Na₅GaGe₂ in P2₁/m, share: 50 by HSE06 with 50% exact exchange => HSE06 bandgap (50% HF exchange) 0.88 eV